At the LDA level, ML α-In2Se3 (at +4% biaxial strain, in a form that is polar, but stacked as AbBaC, on the polar form's lattice) (remark: not checked against measurements) shows a ΔE_tot w.r.t. the polar polymorph of 4.98 meV per 5-atom cell. At the optB88-vdW//r2SCAN+rVV10 level, the reaction O-H* + MoO2Br2 → O-MoO2Br* + HBr on Cu2O(100) with a bridging OH density of 5.6 nm⁻², as a model of the native oxide on Cu (cell footprint 1.43 nm²) (remark: not checked against measurements) shows a reaction energy from the separated reactants to the adsorbed products of -0.95 eV, a ΔE_rxn (separated reactants → separated products) of -0.48 eV and an energy required to desorb the gaseous product of 0.46 eV.